AgZnF4 (P21/c); r2SCAN, with faces that a learned potential relaxed and DFT didn't; formation energy of a 5 nm particle, from slabs that a learned potential relaxed and DFT didn't -1.887 eV per atom
AlB2-type NbB2 (P6/mmm); r2SCAN, with faces that a learned potential relaxed and DFT didn't; formation energy of a 5 nm particle, from slabs that a learned potential relaxed and DFT didn't -0.577 eV per atom